{"formula": "Sn4Ge9C3", "sg": "P3m1, #156", "xc": "PET-OMAD-S (machine-learned potential)", "stiffness matrix element C44 [GPa]": 31.68, "νH": 0.288, "empirical-model Hv [GPa]": 5.462, "longitudinal sound velocity vl (polycrystalline) [km s⁻¹]": 4.577, "S-wave velocity of the polycrystalline material [km s⁻¹]": 2.496, "Debye temperature (elastic) [K]": 301.3}